Calculated properties

ScAu4Zn3 (P4/mmm), point defect Sc_Au^{0}, pure-element reservoirs, 32-atom supercell; r²SCAN+SOC (remark: doubtful: it includes the strain energy of another functional's geometry); energy of formation -0.2 eV
Co5NiS8 (I-4m2), point defect V_Co^{0} (6-fold site), pure-element reservoirs, 28-atom supercell; r²SCAN+rVV10; energy of formation 2.6 eV